Calculated properties

## monoclinic Sn3S2Se4 (space group Cm, #8)
PBE+D3(BJ) results
calculated direct band gap: 0.853 eV